According to HSE06, Al$_{3}$HfPd$_{4}$ (No. 166) (remark: doubtful: it includes the strain energy of another functional's geometry) has a heat of formation of -1.0 eV per atom. At the r²SCAN level, Ge$_{2}$Si$_{7}$Sn$_{3}$ (No. 156) shows a volume of 24 Å3/atom. According to PBEsol, Ca$_{2}$LaO$_{6}$Ru (No. 12) has a volume of 14 Å3/atom. At the r²SCAN level, F$_{2}$HfTe (No. 59) shows a volume of 15 Å3/atom. At the LAK level, WTi3Se8 (P-6m2) (remark: doubtful: it includes the strain energy of another functional's geometry) shows a heat of formation of -0.9 eV per atom. According to MS0, GeO$_{8}$SnSr$_{4}$ (No. 65) (remark: doubtful: it includes the strain energy of another functional's geometry) has a heat of formation of -2.6 eV per atom. At the PET-MAD-S 1.6 (machine-learned potential) level, NaTlGeF6 (F-43m) shows a heat of formation of -2.7 eV per atom. At the PBEsol level, Al$_{3}$As$_{3}$In$_{2}$P$_{2}$ (No. 44) shows a volume of 24 Å3/atom.